r²SCAN run on Ba₂Cd₄Si₃GeO₁₄ in Pm finished: density = 4.742 g/cm^3, avg. NN distance rNN = 1.829 Å, a-axis lattice constant = 8.004 Å, lattice constant b = 6.930 Å, cell length c = 8.033 Å, β (conventional cell) = 119.7 deg
r²SCAN run on NaLuTe₂ in P6₃/mmc finished: volume per atom = 31.3 Å3/atom
AK13 run on HgCd3Zn4Te8 in R3m finished: reciprocal of the direction-averaged inverse hole effective mass = 0.295 m0
r²SCAN run on ZrMoSi in Pnma, -2% isotropic strain within the (100) plane finished: longest Zr bond length in the first coordination shell = 3.041 Å, out-of-plane strain normal to (100) = 1.672 %
r2SCAN+D3(BJ) run on SnTe₂ (tin ditelluride) in P6₃mc, under uniaxial strain of -3% in the [0001] direction finished: computed energy band gap = 0.00 eV
SOGGA11 run on Ti₄CoAl₃ in Cm, +1% biaxial (001) strain at constant perpendicular cell length finished: DOS near EF (about ±0.2 eV) = 0.977 states/eV per atom
HSE06+BSE run on CaH₂ (calcium dihydride) in Fm3̄m, +1% biaxial (001) strain at constant perpendicular cell length finished: EB of the lowest-lying direct exciton = 0.576 eV, refractive index at 589 nm including excitonic effects = 2.307
evGW0@PBEsol run on BeCN₂ in I4̄2d finished: computed smallest direct gap = 7.135 eV
r²SCAN run on GaCoF6 in R-3, at 7.5 GPa finished: net magnetization = 0.50 μB per atom
r²SCAN run on Sr₃WO₆ (tristrontium tungstate) in C2/m, +2% biaxial (010) strain at constant perpendicular cell length finished: effective mass of electrons = 1.01 m0
rev-vdW-DF2 run on NbMnAl in P6₃/mmc, FM state (remark: doubtful: it includes the strain energy of another functional's geometry) finished: ΔHf = -0.16 eV per atom
r²SCAN run on Mg₄BC in P3̄m1, P3̄m1 atomic arrangement with 100% mixed pairs finished: ΔHf = 0.05 eV per atom